With GGA-PBEsol, we obtain for Au4Si (space group Im-3m, No. 229) a density of states within about 0.2 eV of the Fermi level of 0.297 states/eV per atom. Calculations on ScTaIr2 (space group Pm, No. 6) with GGA-PBEsol yield a density of states within about 0.2 eV of the Fermi level of 0.611 states/eV per atom, a mean Fermi velocity of 4.573 10⁵ m/s, a shear modulus (Hill average) of 49.60 GPa, a Young's modulus (Hill average) of 138.3 GPa, a Drude plasma energy (mean over directions) of 4.932 eV and a resistivity times mean free path, ρλ (mean over directions) of 10.67 10⁻¹⁶ Ω m². With rVV10, we obtain for SnSeTe (space group P-3m1, No. 164) (-1.5% biaxial strain in the (0001) plane) a density of states within about 0.2 eV of the Fermi level of 0.644 states/eV per atom, an energy relative to the unstrained cell of 1.226 meV/atom and a mean in-plane stress, positive in tension of -0.431 GPa. With r2SCAN+D3(BJ)-ATM, we obtain for Nb5Mo3 (space group P4/mmm, No. 123) a density of states within about 0.2 eV of the Fermi level of 0.747 states/eV per atom.